1. Heusler TiAlRu2 [Fm-3m]: r2SCAN lowest Γ-point phonon frequency excluding acoustic modes (imaginary reported as negative) 192.2 cm⁻¹